NbP2 in C2/m, monoclinic was studied in the RPA on formation and cohesion (on PBEsol's orbitals), where its formation energy from exact exchange plus RPA correlation (EXX+RPA) equals -0.77 eV per atom.

Within PBEsol+DMFT at 600 K, paramagnetic, Ba2YTi3O8 in P4/mmm is found to have a DMFT quasiparticle mass enhancement m*/mb of 1.4, a linear specific-heat coefficient γ (DMFT, per f.u.) of 15.3 mJ/(mol K²), a max. local √⟨m_z²⟩ (DMFT) of 1.40 μ_B, a maximum persistent local moment μ_loc (one Cartesian component, paramagnetic DMFT) of 0.3 μ_B and a computed paramagnetic-phase band gap from dynamical mean-field theory of 0.0 eV.

Na3La3Mo20S46 in Pm, monoclinic was studied in r2SCAN+rVV10, where its total magnetic moment per atom equals 0.0 μ_B/atom.

Si2O3(SO4) in P41212 was studied in the Bethe-Salpeter equation (on r2SCAN's bands), where its BSE binding energy of the lowest singlet exciton equals 1.855 eV, its energy of the first bright exciton relative to the lowest singlet exciton equals 1256 meV, its energy of the first non-dark singlet exciton relative to the lowest singlet equals 944 meV, its total oscillator strength density of the lowest-lying bright exciton equals 0.20 per nm³ and its f_osc (first bright exciton, optimal polarization) equals 0.6 per nm³.

Within HSE06, Ni3O4 in Fd-3m, cubic is found to have an electronic band gap at the HSE06 level of 0.00 eV.

Within r2SCAN, BaBiCuS3 in Cmcm, orthorhombic is found to have a cell volume per atom of 24 A^3/atom.

NbOBr3 in C2, monoclinic (no spin) was studied in vdW-DF3-opt2, where its cell volume per atom equals 28 A^3/atom.

SrV2O6 in Cmc21, orthorhombic (no spin) was studied in r2SCAN+rVV10, where its E_f equals -2.8 eV per atom.

Within r2SCAN+rVV10, SrCuIO6 in P312, trigonal is found to have a site magnetic moment (max.) of 1.02 μ_B, a magnetisation μ0M of 0.00 T and an E(lowest non-FM order) − E(FM) of -1 meV per magnetic atom.

Ta2Co in Pnma, orthorhombic was studied in PBE, where its crystal density equals 14.86 g/cm^3, its energy relative to the most stable decomposition products equals 180 meV per atom, its cohesive energy of the solid equals 7.17 eV per atom and its density of states at the Fermi level equals 1.01 per eV per atom.

Li3OsO4 in C2/c, monoclinic was studied in r2SCAN, where its total magnetic moment per atom equals 0.0 μ_B/atom.

Within r2SCAN, Fe6GeSi in P4/mmm, tetragonal is found to have a site magnetic moment (max.) of 2.74 μ_B and a magnetisation μ0M of 1.35 T.